PBEsol predicts that orthorhombic nickel platinum sulfide (NiPt3S4) (Fmmm) has an E_mix (ref. PtS and NiS, both P42/mmc) of 10.87 meV atom⁻¹.
r²SCAN+rVV10 gives tetragonal nickel platinum sulfide (NiPtS2) (I4_122) (remark: doubtful: it includes the strain energy of another functional's geometry) an E_mix (ref. PtS and NiS, both P42/mmc) of 13.61 meV atom⁻¹.